Relaxed structures from a DFT study of these cases, among others:
- HfCl4 adsorbed on a full inhibitor layer of aniline (bound by aniline → aniline*; 3.3 per nm²) on amorphous HfO2 with 6.7 F per nm²
- the reaction HfCl4 → HfCl3* + Cl* at a full inhibitor layer of aniline (bound by aniline → aniline*; 3.3 per nm²) on amorphous HfO2 with 6.7 F per nm²
- the reaction F* + HfCl4 → Cl* + HfFCl3 at a full inhibitor layer of aniline (bound by aniline → aniline*; 3.3 per nm²) on amorphous HfO2 with 6.7 F per nm²
- the reaction [C6H7N]* + HfCl4 → [C6H7N]·HfCl4 at a full inhibitor layer of aniline (bound by aniline → aniline*; 3.3 per nm²) on amorphous HfO2 with 6.7 F per nm²
- HfCl4 adsorbed on a full inhibitor layer of aniline (bound by aniline → aniline*; 3.3 per nm²), less one molecule per cell, on amorphous HfO2 with 6.7 F per nm²
- the reaction F* + HfCl4 → Cl* + HfFCl3 at a full inhibitor layer of aniline (bound by aniline → aniline*; 3.3 per nm²), less one molecule per cell, on amorphous HfO2 with 6.7 F per nm²
- the reaction HfCl4 → HfCl3* + Cl* at a full inhibitor layer of aniline (bound by aniline → aniline*; 3.3 per nm²), less one molecule per cell, on amorphous HfO2 with 6.7 F per nm²
- the reaction HfCl4 → HfCl4* (between the inhibitors) at a full inhibitor layer of aniline (bound by aniline → aniline*; 3.3 per nm²), less one molecule per cell, on amorphous HfO2 with 6.7 F per nm²

They can include metastable forms and reference structures, such as a clean host or a free molecule. Learned potentials proposed many of the starting structures, and made any amorphous part.

A slab (C24Cl4F8H34Hf29N4O55), relaxed in r2SCAN+rVV10 with the first 49 atoms held:
158
Lattice="11.0452 0 0 -0.3012 10.8186 0 0 0 32.5" pbc="T T F"
H 3.936 6.808 6
O 4.147 7.473 6.655
H 0.503 1.544 7.021
H 2.618 3.776 7.005
O 1.034 0.885 7.479
O 1.971 3.436 7.627
H 6.892 8.544 7.691
O 1.544 9.102 7.869
O 9.528 8.735 8.066
Hf 3.057 7.979 8.209
H 4.377 10.627 8.22
O 2.018 6.307 8.3
O 4.565 9.685 8.312
O 6.901 8.257 8.61
Hf -0.088 9.996 8.559
O 10.165 4.413 8.75
Hf 2.333 1.742 8.914
O 4.261 1.958 8.916
Hf 1.026 4.792 8.981
H 6.879 6.044 8.958
O 9.872 0.572 9.287
O 6.962 5.309 9.578
O 7.571 2.533 9.751
Hf 8.725 8.243 9.782
O 1.72 0.124 9.932
Hf 5.617 9.168 10.042
O 1.548 3.061 10.13
Hf 8.717 4.309 10.109
O 3.958 7.954 10.117
Hf 5.618 2.347 10.356
O 9.403 6.454 10.389
O 10.53 9.066 10.431
O 5.564 0.263 10.567
Hf 8.797 1.012 10.78
O 7.66 9.826 10.836
O 0.983 5.385 10.872
O 5.046 4.194 10.951
O 6.887 7.56 10.973
O 9.74 2.813 11.216
Hf 6.206 5.764 11.69
O 1.466 8.172 11.661
Hf 0.733 10.249 11.7
Hf -0.152 6.857 11.828
Hf 0.517 3.438 11.92
O 7.726 4.499 11.956
O 4.279 2.079 12.061
O 6.846 1.814 12.203
Hf 3.387 7.977 12.179
O 5.192 9.052 12.168
O 9.945 0.184 12.253
O 0.985 1.498 12.343
O 4.189 6.148 12.367
Hf 5.163 0.31 12.649
O 10.297 5.05 12.605
O 2.789 10.177 12.56
Hf 7.374 8.732 12.747
Hf 4.037 3.951 12.813
O 9.406 8.118 12.791
O 2.06 4.105 13.202
O 6.89 6.841 13.37
Hf 7.391 3.193 13.599
O 5.782 4.399 13.642
O 6.673 10.464 13.564
O 0.41 9.917 13.694
Hf 10.73 1.068 13.975
O 0.407 6.853 13.966
O -0.053 3.144 14.206
O 8.797 1.788 14.295
O 2.932 8.099 14.273
O 4.395 0.24 14.528
O 3.817 2.824 14.611
Hf 10.318 5.12 14.588
O 8.325 4.745 14.737
Hf 10.127 8.617 14.715
Hf 2.23 10.092 14.703
O 7.894 8.653 14.902
O 1.509 1.197 15.029
Hf 1.906 3.26 15.127
Hf 7.824 0.286 15.244
O 6.475 1.985 15.158
Hf 7.528 6.599 15.217
O 9.538 10.51 15.319
O 3.332 5.326 15.567
Hf 1.843 6.879 15.551
F 5.508 7.107 15.644
O 9.521 6.822 15.653
O 0.856 4.972 15.832
O 0.905 8.721 15.809
Hf 4.671 1.618 15.97
F 5.903 10.707 16.529
F 2.977 10.706 16.602
F 5.176 3.694 16.829
F 2.788 2.637 16.899
F 6.811 5.6 16.917
Hf 4.674 5.683 16.894
F 3.288 7.274 17.082
H 7.744 3.441 17.235
H 7.434 8.71 17.191
N 8.509 0.915 17.462
H -0.148 7.049 17.536
C 8.703 3.326 17.726
H 5.135 8.366 17.71
H 0.834 9.57 17.733
H 8.993 0.083 17.796
C 9.287 2.066 17.82
N 0.826 6.891 17.796
H 7.632 0.946 17.982
H 0.874 5.926 18.108
C 7.653 8.331 18.185
H 9.716 8.919 18.154
H 3.871 0.674 18.424
H -0.021 0.936 18.374
N 4.55 1.432 18.373
C 10.557 1.915 18.362
C 9.314 4.405 18.354
H 8.818 5.37 18.359
N 5.343 7.606 18.355
H 4.046 2.298 18.561
C 8.921 8.456 18.733
C 1.182 9.168 18.673
C 1.25 7.784 18.839
C 6.63 7.756 18.933
C 0.131 3.003 18.967
C 10.521 4.228 19.023
H 4.61 7.591 19.059
H 6.28 3.272 19.161
Cl 3.966 4.891 19.236
C 5.595 1.241 19.311
H 1.1 2.88 19.434
H 1.849 0.268 19.549
H -0.108 5.039 19.607
C 6.417 2.318 19.657
C 1.613 10.013 19.687
H 4.844 9.995 19.66
C 5.518 10.813 19.887
C 1.752 7.271 20.034
C 9.183 8.002 20.023
H 1.803 6.2 20.187
C 6.882 7.301 20.219
H 10.172 8.114 20.449
C 7.494 2.124 20.526
H 8.138 2.963 20.757
H 6.08 6.869 20.801
C 8.158 7.414 20.755
C 6.579 10.639 20.766
C 2.125 9.503 20.875
C 2.192 8.126 21.04
C 7.733 0.875 21.074
Cl 3.06 2.263 21.156
F 6.409 4.704 21.207
H 6.741 9.669 21.214
Hf 4.819 3.782 21.714
H 2.461 10.172 21.657
H 8.561 0.726 21.754
H 8.344 7.05 21.759
H 2.572 7.705 21.961
Cl 3.698 5.46 22.856
Cl 5.693 2.571 23.486

A slab (C24Cl4F8H34Hf29N4O55), relaxed in r2SCAN+rVV10 with the first 49 atoms held:
158
Lattice="11.0452 0 0 -0.3012 10.8186 0 0 0 32.5" pbc="T T F"
H 3.936 6.808 6
O 4.147 7.473 6.655
H 0.503 1.544 7.021
H 2.618 3.776 7.005
O 1.034 0.885 7.479
O 1.971 3.436 7.627
H 6.892 8.544 7.691
O 1.544 9.102 7.869
O 9.528 8.735 8.066
Hf 3.057 7.979 8.209
H 4.377 10.627 8.22
O 2.018 6.307 8.3
O 4.565 9.685 8.312
O 6.901 8.257 8.61
Hf -0.088 9.996 8.559
O 10.165 4.413 8.75
Hf 2.333 1.742 8.914
O 4.261 1.958 8.916
Hf 1.026 4.792 8.981
H 6.879 6.044 8.958
O 9.872 0.572 9.287
O 6.962 5.309 9.578
O 7.571 2.533 9.751
Hf 8.725 8.243 9.782
O 1.72 0.124 9.932
Hf 5.617 9.168 10.042
O 1.548 3.061 10.13
Hf 8.717 4.309 10.109
O 3.958 7.954 10.117
Hf 5.618 2.347 10.356
O 9.403 6.454 10.389
O 10.53 9.066 10.431
O 5.564 0.263 10.567
Hf 8.797 1.012 10.78
O 7.66 9.826 10.836
O 0.983 5.385 10.872
O 5.046 4.194 10.951
O 6.887 7.56 10.973
O 9.74 2.813 11.216
Hf 6.206 5.764 11.69
O 1.466 8.172 11.661
Hf 0.733 10.249 11.7
Hf -0.152 6.857 11.828
Hf 0.517 3.438 11.92
O 7.726 4.499 11.956
O 4.279 2.079 12.061
O 6.846 1.814 12.203
Hf 3.387 7.977 12.179
O 5.192 9.052 12.168
O 9.943 0.183 12.257
O 0.985 1.494 12.343
O 4.193 6.152 12.367
O 10.291 5.052 12.595
O 2.784 10.181 12.561
Hf 5.156 0.31 12.652
Hf 7.378 8.725 12.749
Hf 4.042 3.956 12.808
O 9.406 8.121 12.802
O 2.06 4.113 13.185
O 6.902 6.835 13.371
Hf 7.391 3.189 13.602
O 5.786 4.401 13.641
O 6.674 10.46 13.563
O 0.406 9.912 13.704
Hf 10.725 1.066 13.976
O 0.401 6.856 13.969
O -0.054 3.144 14.18
O 8.797 1.783 14.312
O 2.909 8.104 14.264
O 4.388 0.224 14.536
O 3.817 2.811 14.575
Hf 10.314 5.121 14.575
O 8.332 4.731 14.748
Hf 10.123 8.617 14.735
Hf 2.224 10.092 14.714
O 7.893 8.651 14.921
O 1.505 1.201 15.03
O 6.47 1.965 15.131
Hf 1.91 3.268 15.093
Hf 7.813 0.27 15.243
Hf 7.527 6.593 15.227
O 9.527 10.513 15.337
O 3.307 5.318 15.514
Hf 1.841 6.873 15.547
F 5.527 7.124 15.643
O 9.523 6.815 15.664
O 0.839 4.948 15.827
O 0.895 8.72 15.846
Hf 4.672 1.63 15.958
F 5.886 10.703 16.529
F 2.961 10.744 16.628
F 5.215 3.689 16.74
F 2.844 2.66 16.849
F 6.821 5.587 16.916
Hf 4.66 5.656 16.852
F 3.303 7.323 17
H 7.444 8.756 17.381
N 8.331 0.966 17.535
H -0.138 6.982 17.54
H 10.881 0.235 17.601
H 5.176 8.309 17.739
N 0.822 6.76 17.808
H 7.46 1.374 17.868
C 9.425 1.782 17.92
H 1.277 9.387 17.878
H 8.398 0.064 18.007
C 10.705 1.241 17.96
H 0.836 5.768 18.024
H 8.208 3.539 18.186
C 9.199 3.11 18.287
C 7.647 8.279 18.337
H 3.866 0.814 18.401
N 4.576 1.544 18.381
N 5.343 7.523 18.364
H 9.701 8.906 18.437
H 1.69 1.581 18.508
C 0.694 1.995 18.484
H 4.115 2.44 18.544
C 10.235 3.853 18.824
C 1.439 8.907 18.833
C 1.248 7.532 18.942
C 8.901 8.359 18.929
C 0.464 3.287 18.965
Cl 3.779 4.924 19.018
H 4.585 7.488 19.04
C 6.615 7.599 18.981
H 10.043 4.868 19.156
H 1.31 3.883 19.297
C 5.555 1.306 19.388
H 4.934 10.008 19.398
H 6.042 3.385 19.603
C 5.802 0.009 19.827
H 2.031 10.699 19.847
C 6.257 2.376 19.94
C 1.881 9.629 19.935
C 1.495 6.904 20.16
C 6.851 6.965 20.197
C 9.133 7.762 20.164
H 1.33 5.84 20.261
H 10.103 7.85 20.637
H 6.047 6.423 20.682
C 8.107 7.056 20.784
C 6.438 10.602 20.826
F 10.351 1.037 20.866
C 7.189 2.14 20.943
C 2.143 9.003 21.149
H 6.625 9.591 21.165
Cl 2.736 2.253 21.304
C 1.944 7.631 21.256
C 7.429 0.848 21.393
H 7.724 2.978 21.377
Hf 0.427 2.314 21.67
H 8.284 6.58 21.742
H 2.492 9.579 21.998
Cl 10.575 4.429 22.115
H 8.152 0.666 22.177
H 2.127 7.12 22.194
Cl 0.36 1.407 23.801

A slab (C24ClF7H34Hf28N4O55), relaxed in r2SCAN+rVV10 with the first 49 atoms held:
153
Lattice="11.0452 0 0 -0.3012 10.8186 0 0 0 32.5" pbc="T T F"
H 3.936 6.808 6
O 4.147 7.473 6.655
H 0.503 1.544 7.021
H 2.618 3.776 7.005
O 1.034 0.885 7.479
O 1.971 3.436 7.627
H 6.892 8.544 7.691
O 1.544 9.102 7.869
O 9.528 8.735 8.066
Hf 3.057 7.979 8.209
H 4.377 10.627 8.22
O 2.018 6.307 8.3
O 4.565 9.685 8.312
O 6.901 8.257 8.61
Hf -0.088 9.996 8.559
O 10.165 4.413 8.75
Hf 2.333 1.742 8.914
O 4.261 1.958 8.916
Hf 1.026 4.792 8.981
H 6.879 6.044 8.958
O 9.872 0.572 9.287
O 6.962 5.309 9.578
O 7.571 2.533 9.751
Hf 8.725 8.243 9.782
O 1.72 0.124 9.932
Hf 5.617 9.168 10.042
O 1.548 3.061 10.13
Hf 8.717 4.309 10.109
O 3.958 7.954 10.117
Hf 5.618 2.347 10.356
O 9.403 6.454 10.389
O 10.53 9.066 10.431
O 5.564 0.263 10.567
Hf 8.797 1.012 10.78
O 7.66 9.826 10.836
O 0.983 5.385 10.872
O 5.046 4.194 10.951
O 6.887 7.56 10.973
O 9.74 2.813 11.216
Hf 6.206 5.764 11.69
O 1.466 8.172 11.661
Hf 0.733 10.249 11.7
Hf -0.152 6.857 11.828
Hf 0.517 3.438 11.92
O 7.726 4.499 11.956
O 4.279 2.079 12.061
O 6.846 1.814 12.203
Hf 3.387 7.977 12.179
O 5.192 9.052 12.168
O 9.944 0.184 12.254
O 0.984 1.497 12.343
O 4.191 6.15 12.367
Hf 5.16 0.31 12.65
O 10.298 5.051 12.607
O 2.786 10.182 12.559
Hf 7.374 8.729 12.748
Hf 4.04 3.952 12.815
O 9.403 8.118 12.798
O 2.06 4.103 13.194
O 6.889 6.841 13.374
Hf 7.392 3.189 13.601
O 5.785 4.398 13.646
O 6.675 10.46 13.561
O 0.409 9.913 13.696
Hf 10.73 1.067 13.976
O 0.402 6.858 13.967
O -0.05 3.145 14.207
O 8.8 1.785 14.302
O 2.925 8.102 14.261
O 4.395 0.226 14.531
O 3.815 2.807 14.596
Hf 10.319 5.121 14.59
O 8.33 4.742 14.739
Hf 10.124 8.617 14.722
Hf 2.227 10.1 14.708
O 7.894 8.654 14.919
O 1.51 1.194 15.027
O 6.475 1.965 15.141
Hf 1.911 3.266 15.117
Hf 7.821 0.276 15.242
Hf 7.524 6.598 15.223
O 9.54 10.511 15.326
O 3.323 5.313 15.505
Hf 1.851 6.884 15.535
O 9.522 6.822 15.667
F 5.529 7.127 15.674
O 0.857 4.975 15.834
O 0.908 8.724 15.82
Hf 4.67 1.614 15.969
F 5.894 10.708 16.534
F 2.984 10.73 16.619
F 5.208 3.665 16.754
F 2.799 2.62 16.881
Hf 4.655 5.633 16.855
F 6.815 5.57 16.906
F 3.309 7.295 17.02
H 7.838 3.429 17.272
H 7.388 8.747 17.414
N 8.47 0.868 17.493
H -0.125 7.061 17.536
C 8.794 3.261 17.755
N 0.84 6.887 17.815
H 5.144 8.26 17.804
H 0.865 9.562 17.774
H 8.886 0.011 17.851
C 9.305 1.97 17.86
H 7.576 0.961 17.975
H 0.892 5.915 18.102
C 9.482 4.311 18.347
H 9.053 5.308 18.325
C 7.624 8.232 18.341
H 10.969 0.742 18.426
N 4.582 1.526 18.4
C 10.564 1.748 18.403
N 5.33 7.467 18.414
H 9.681 8.848 18.388
H 3.875 0.795 18.455
H 4.134 2.429 18.559
C 1.223 9.149 18.707
C 1.276 7.763 18.858
C 8.895 8.293 18.894
C 0.213 2.808 18.974
C 10.688 4.074 19.001
Cl 3.752 4.84 19.012
C 6.614 7.534 18.999
H 4.583 7.407 19.101
C 5.639 1.304 19.324
H 1.186 2.642 19.42
H 6.207 3.373 19.391
H 0.134 4.871 19.545
H 4.983 10.013 19.455
H 1.938 0.234 19.585
C 6.426 2.374 19.749
C 1.692 9.977 19.719
C 5.914 0.016 19.781
C 1.793 7.234 20.042
C 9.171 7.663 20.103
H 1.834 6.163 20.177
C 6.888 6.871 20.192
H 10.161 7.729 20.537
C 7.489 2.146 20.615
C 6.676 10.617 20.647
H 6.101 6.31 20.685
C 8.163 6.946 20.74
H 8.112 2.979 20.917
C 2.233 9.451 20.887
C 2.279 8.07 21.041
H 6.889 9.612 20.99
C 7.772 0.861 21.063
H 8.61 0.687 21.727
H 8.37 6.44 21.676
H 2.608 10.105 21.664
H 2.683 7.634 21.947

A slab (C24F8H34Hf28N4O55), relaxed in r2SCAN+rVV10 with the first 49 atoms held:
153
Lattice="11.0452 0 0 -0.3012 10.8186 0 0 0 30" pbc="T T F"
H 3.936 6.808 6
O 4.147 7.473 6.655
H 0.503 1.544 7.021
H 2.618 3.776 7.005
O 1.034 0.885 7.479
O 1.971 3.436 7.627
H 6.892 8.544 7.691
O 1.544 9.102 7.87
O 9.528 8.735 8.066
Hf 3.057 7.979 8.209
H 4.377 10.627 8.22
O 2.018 6.307 8.3
O 4.565 9.685 8.312
O 6.901 8.257 8.61
Hf -0.088 9.996 8.559
O 10.165 4.413 8.75
Hf 2.333 1.742 8.914
O 4.261 1.958 8.916
Hf 1.026 4.792 8.981
H 6.879 6.044 8.958
O 9.872 0.572 9.287
O 6.962 5.309 9.578
O 7.571 2.533 9.751
Hf 8.725 8.243 9.782
O 1.72 0.124 9.932
Hf 5.617 9.168 10.042
O 1.548 3.061 10.13
Hf 8.717 4.309 10.109
O 3.958 7.954 10.117
Hf 5.618 2.347 10.356
O 9.403 6.454 10.389
O 10.53 9.066 10.431
O 5.564 0.263 10.567
Hf 8.797 1.012 10.78
O 7.66 9.826 10.836
O 0.983 5.385 10.872
O 5.046 4.194 10.951
O 6.887 7.56 10.973
O 9.74 2.813 11.216
Hf 6.206 5.764 11.69
O 1.466 8.172 11.661
Hf 0.733 10.249 11.7
Hf -0.152 6.857 11.828
Hf 0.517 3.438 11.92
O 7.726 4.499 11.956
O 4.279 2.079 12.061
O 6.846 1.814 12.203
Hf 3.387 7.977 12.179
O 5.192 9.052 12.168
O 9.942 0.183 12.257
O 0.983 1.494 12.342
O 4.192 6.149 12.368
O 10.295 5.05 12.601
O 2.785 10.184 12.559
Hf 5.156 0.308 12.651
Hf 7.376 8.729 12.749
Hf 4.041 3.953 12.816
O 9.405 8.118 12.8
O 2.062 4.102 13.188
O 6.891 6.841 13.373
Hf 7.392 3.187 13.601
O 6.674 10.46 13.564
O 5.785 4.396 13.652
O 0.41 9.911 13.7
Hf 10.73 1.066 13.977
O 0.402 6.856 13.962
O -0.053 3.143 14.194
O 8.798 1.782 14.308
O 2.923 8.106 14.251
O 4.395 0.218 14.536
O 3.815 2.803 14.6
Hf 10.311 5.12 14.583
O 8.327 4.738 14.74
Hf 10.128 8.615 14.728
Hf 2.224 10.097 14.716
O 7.898 8.657 14.92
O 1.51 1.195 15.029
O 6.472 1.962 15.141
Hf 1.907 3.271 15.112
Hf 7.822 0.272 15.244
Hf 7.522 6.6 15.223
O 9.541 10.511 15.332
O 3.308 5.3 15.484
Hf 1.862 6.87 15.515
O 9.521 6.819 15.668
F 5.55 7.147 15.682
O 0.843 4.962 15.826
O 0.909 8.713 15.834
Hf 4.669 1.616 15.967
F 5.897 10.714 16.548
F 2.973 10.737 16.626
F 5.2 3.636 16.794
Hf 4.651 5.621 16.847
F 2.773 2.662 16.897
F 6.812 5.552 16.898
F 3.332 7.318 16.968
H 7.828 3.432 17.277
H 7.373 8.724 17.384
N 8.465 0.878 17.507
H -0.074 7.024 17.532
C 8.777 3.27 17.776
N 0.888 6.797 17.782
H 5.121 8.233 17.825
H 8.869 0.02 17.874
C 9.289 1.98 17.894
H 0.841 9.456 17.924
H 7.559 0.97 17.965
H 0.91 5.808 18.009
H 9.022 5.32 18.332
C 7.623 8.226 18.317
H 9.681 8.833 18.309
H 3.861 0.752 18.448
N 4.531 1.516 18.402
C 9.452 4.325 18.372
N 5.335 7.448 18.434
H 10.95 0.76 18.496
C 10.538 1.764 18.464
H 4.037 2.397 18.527
F 3.872 5.078 18.553
C 1.391 7.602 18.842
C 8.905 8.292 18.844
C 1.284 8.993 18.796
C 0.171 2.829 19.045
C 6.622 7.537 19.001
C 10.647 4.096 19.051
H 4.593 7.36 19.123
C 5.594 1.359 19.328
H 6.01 3.462 19.425
H 5.101 10.044 19.413
H 1.133 2.662 19.516
H 0.08 4.902 19.594
H 2.019 0.023 19.778
C 5.964 0.085 19.76
C 6.3 2.476 19.773
C 1.818 9.762 19.822
H 2.17 5.926 19.936
C 2.05 7.002 19.916
C 9.204 7.68 20.057
C 6.921 6.899 20.203
H 10.204 7.747 20.469
C 7.375 2.312 20.637
C 6.74 10.75 20.624
H 6.143 6.348 20.723
C 8.205 6.979 20.727
C 2.594 7.783 20.93
C 2.479 9.169 20.893
H 7.028 9.756 20.945
H 7.935 3.183 20.957
C 7.753 1.044 21.061
H 8.601 0.921 21.724
H 8.428 6.49 21.668
H 2.899 9.777 21.685
H 3.102 7.301 21.758

A slab (C24Cl4F8H34Hf29N4O55), relaxed in r2SCAN+rVV10 with the first 49 atoms held:
158
Lattice="11.0452 0 0 -0.3012 10.8186 0 0 0 32.5" pbc="T T F"
H 3.936 6.808 6
O 4.147 7.473 6.655
H 0.503 1.544 7.021
H 2.618 3.776 7.005
O 1.034 0.885 7.479
O 1.971 3.436 7.627
H 6.892 8.544 7.691
O 1.544 9.102 7.869
O 9.528 8.735 8.066
Hf 3.057 7.979 8.209
H 4.377 10.627 8.22
O 2.018 6.307 8.3
O 4.565 9.685 8.312
O 6.901 8.257 8.61
Hf -0.088 9.996 8.559
O 10.165 4.413 8.75
Hf 2.333 1.742 8.914
O 4.261 1.958 8.916
Hf 1.026 4.792 8.981
H 6.879 6.044 8.958
O 9.872 0.572 9.287
O 6.962 5.309 9.578
O 7.571 2.533 9.751
Hf 8.725 8.243 9.782
O 1.72 0.124 9.932
Hf 5.617 9.168 10.042
O 1.548 3.061 10.13
Hf 8.717 4.309 10.109
O 3.958 7.954 10.117
Hf 5.618 2.347 10.356
O 9.403 6.454 10.389
O 10.53 9.066 10.431
O 5.564 0.263 10.567
Hf 8.797 1.012 10.78
O 7.66 9.826 10.836
O 0.983 5.385 10.872
O 5.046 4.194 10.951
O 6.887 7.56 10.973
O 9.74 2.813 11.216
Hf 6.206 5.764 11.69
O 1.466 8.172 11.661
Hf 0.733 10.249 11.7
Hf -0.152 6.857 11.828
Hf 0.517 3.438 11.92
O 7.726 4.499 11.956
O 4.279 2.079 12.061
O 6.846 1.814 12.203
Hf 3.387 7.977 12.179
O 5.192 9.052 12.168
O 9.939 0.187 12.256
O 0.981 1.495 12.344
O 4.185 6.145 12.362
Hf 5.171 0.313 12.645
O 10.3 5.049 12.604
O 2.778 10.181 12.558
Hf 4.04 3.958 12.809
O 9.396 8.115 12.799
Hf 7.37 8.721 12.764
O 2.06 4.09 13.198
O 6.869 6.837 13.388
Hf 7.388 3.192 13.606
O 5.779 4.401 13.648
O 6.671 10.453 13.587
O 0.406 9.909 13.696
Hf 10.723 1.062 13.975
O 0.4 6.862 13.963
O -0.05 3.141 14.207
O 8.793 1.788 14.323
O 2.938 8.107 14.253
O 4.39 0.212 14.518
O 3.817 2.799 14.594
Hf 10.317 5.124 14.585
O 8.335 4.732 14.729
Hf 10.115 8.603 14.724
Hf 2.218 10.092 14.708
O 7.887 8.629 14.931
O 1.51 1.188 15.031
O 6.443 1.981 15.104
Hf 1.904 3.267 15.118
Hf 7.501 6.573 15.239
Hf 7.793 0.31 15.262
O 9.525 10.502 15.301
O 3.329 5.269 15.473
Hf 1.874 6.88 15.522
O 9.513 6.806 15.668
O 0.865 4.971 15.815
F 5.551 7.119 15.778
O 0.921 8.721 15.812
Hf 4.623 1.598 15.945
F 6.143 0.047 16.608
F 3.023 10.795 16.644
F 6.747 5.402 16.829
F 2.816 2.567 16.905
Hf 4.621 5.536 16.882
F 5.127 3.5 16.991
F 3.351 7.29 16.968
H 7.229 8.456 17.392
N 8.592 0.701 17.5
H -0.07 6.844 17.512
H 0.179 1.273 17.638
H 8.978 10.783 17.625
N 0.924 6.813 17.745
C 9.187 1.963 17.819
H 0.579 9.47 17.809
C 10.572 2.099 17.907
H 7.282 2.95 17.926
H 1.119 5.855 18.018
H 7.817 0.521 18.139
C 8.351 3.042 18.077
H 4.949 7.998 18.069
H 9.555 8.685 18.236
C 7.519 8.025 18.349
C 0.056 3.292 18.387
H 1.131 3.395 18.478
F 3.555 5.044 18.47
C 8.891 4.217 18.579
N 5.258 7.188 18.6
C 0.951 9.067 18.741
C 10.258 4.326 18.778
H 8.237 5.042 18.832
C 1.237 7.704 18.823
C 8.808 8.178 18.837
C 6.566 7.362 19.119
H 3.831 0.191 19.312
H 10.653 5.214 19.255
H 4.57 7.018 19.33
H 2.846 2.208 19.607
H 3.664 3.617 19.635
H 5.535 9.606 19.598
C 4.751 0.626 19.689
H 1.204 0.118 19.782
C 1.17 9.885 19.841
C 5.578 10.655 19.855
H 2.048 6.138 20.048
C 1.806 7.194 19.989
C 4.792 1.963 20.068
N 3.569 2.714 20.114
C 9.154 7.697 20.096
C 7.054 0.374 20.369
C 6.906 6.864 20.373
C 5.98 2.528 20.527
H 10.156 7.844 20.479
H 7.614 10.554 20.527
C 7.106 1.73 20.678
H 6.011 3.577 20.797
C 8.196 7.04 20.859
H 8.024 2.17 21.05
H 6.157 6.36 20.972
C 1.716 9.375 21.014
C 2.052 8.028 21.075
Cl 0.751 2.58 21.491
H 8.45 6.666 21.843
H 1.883 10.02 21.867
Cl 4.005 5.136 22.006
H 2.484 7.612 21.977
Hf 2.833 3.113 22.415
Cl 3.985 1.234 23.128
Cl 1.993 3.837 24.465

A slab (C18F8H27Hf28N3O55), relaxed in r2SCAN+rVV10 with the first 49 atoms held:
139
Lattice="11.0452 0 0 -0.3012 10.8186 0 0 0 32.5" pbc="T T F"
H 3.936 6.808 6
O 4.147 7.473 6.655
H 0.503 1.544 7.021
H 2.618 3.776 7.005
O 1.034 0.885 7.479
O 1.971 3.436 7.627
H 6.892 8.544 7.691
O 1.544 9.102 7.869
O 9.528 8.735 8.066
Hf 3.057 7.979 8.209
H 4.377 10.627 8.22
O 2.018 6.307 8.3
O 4.565 9.685 8.312
O 6.901 8.257 8.61
Hf -0.088 9.996 8.559
O 10.165 4.413 8.75
Hf 2.333 1.742 8.914
O 4.261 1.958 8.916
Hf 1.026 4.792 8.981
H 6.879 6.044 8.958
O 9.872 0.572 9.287
O 6.962 5.309 9.578
O 7.571 2.533 9.751
Hf 8.725 8.243 9.782
O 1.72 0.124 9.932
Hf 5.617 9.168 10.042
O 1.548 3.061 10.13
Hf 8.717 4.309 10.109
O 3.958 7.954 10.117
Hf 5.618 2.347 10.356
O 9.403 6.454 10.389
O 10.53 9.066 10.431
O 5.564 0.263 10.567
Hf 8.797 1.012 10.78
O 7.66 9.826 10.836
O 0.983 5.385 10.872
O 5.046 4.194 10.951
O 6.887 7.56 10.973
O 9.74 2.813 11.216
Hf 6.206 5.764 11.69
O 1.466 8.172 11.661
Hf 0.733 10.249 11.7
Hf -0.152 6.857 11.828
Hf 0.517 3.438 11.92
O 7.726 4.499 11.956
O 4.279 2.079 12.061
O 6.846 1.814 12.203
Hf 3.387 7.977 12.179
O 5.192 9.052 12.168
O 9.936 0.188 12.26
O 0.981 1.493 12.343
O 4.186 6.147 12.361
Hf 5.171 0.315 12.647
O 10.293 5.048 12.596
O 2.777 10.179 12.562
Hf 4.034 3.962 12.801
O 9.4 8.118 12.802
Hf 7.374 8.721 12.764
O 2.056 4.107 13.196
O 6.884 6.834 13.379
Hf 7.382 3.196 13.602
O 5.775 4.404 13.643
O 6.675 10.453 13.593
O 0.406 9.905 13.704
Hf 10.724 1.061 13.977
O 0.397 6.853 13.965
O -0.052 3.139 14.195
O 8.792 1.796 14.333
O 2.92 8.098 14.253
O 4.392 0.202 14.521
O 3.808 2.799 14.568
Hf 10.305 5.121 14.578
O 8.325 4.727 14.738
Hf 10.113 8.604 14.732
Hf 2.217 10.085 14.716
O 7.886 8.626 14.931
O 1.508 1.189 15.031
O 6.434 1.976 15.084
Hf 1.902 3.275 15.116
Hf 7.502 6.575 15.236
Hf 7.788 0.326 15.264
O 9.515 10.505 15.305
O 3.298 5.251 15.511
Hf 1.863 6.86 15.529
O 9.511 6.804 15.666
F 5.538 7.108 15.712
O 0.834 4.952 15.824
O 0.909 8.706 15.838
Hf 4.606 1.617 15.929
F 3.019 10.802 16.64
F 6.139 0.091 16.652
F 2.833 2.582 16.88
F 5.162 3.526 16.918
F 6.774 5.472 16.882
Hf 4.633 5.565 16.891
F 3.345 7.308 16.948
H 7.378 8.577 17.35
N 8.577 0.678 17.548
H -0.065 6.926 17.558
H 8.931 10.732 17.669
N 0.912 6.736 17.779
H 0.158 1.122 17.893
H 5.068 8.18 17.881
H 1.01 9.394 17.925
C 9.195 1.904 17.963
H 7.331 2.981 17.976
H 0.965 5.743 17.985
H 7.759 0.486 18.119
C 10.575 1.972 18.145
C 8.392 3.014 18.201
C 7.609 8.15 18.323
H 9.685 8.703 18.275
F 3.725 5.105 18.533
N 5.308 7.398 18.485
C 0.09 3.127 18.684
C 8.959 4.159 18.743
H 1.162 3.169 18.842
C 8.892 8.23 18.849
C 1.366 8.909 18.825
C 1.386 7.516 18.879
C 10.319 4.2 19.026
H 8.332 5.016 18.954
C 6.593 7.531 19.053
H 4.574 7.309 19.183
H 10.73 5.074 19.517
H 1.873 10.732 19.816
C 1.876 9.65 19.882
H 1.963 5.797 20.03
C 1.92 6.878 19.999
C 9.176 7.712 20.108
C 6.876 6.999 20.309
H 10.177 7.791 20.515
C 8.159 7.097 20.831
H 6.087 6.51 20.87
C 2.41 9.018 21.001
C 2.43 7.629 21.052
H 8.367 6.686 21.812
H 2.809 9.602 21.822
H 2.838 7.12 21.918
